We ran ωB97M-V//ωB97X-D3(BJ) on SiH(CH₃)₂(OCH₃) + CH₃OH → SiH(CH₃)(OCH₃)₂ + CH₄ (gas-phase protonolysis) and found that its Eckart-barrier tunneling enhancement factor at the highest saddle point at 100 °C is 2.1, its Eckart-barrier tunneling enhancement factor at the highest saddle point at 200 °C is 1.6, its Eckart-barrier tunneling enhancement factor at the highest saddle point at 300 °C is 1.3 and its Eckart-barrier tunneling enhancement factor at the highest saddle point at 400 °C is 1.2.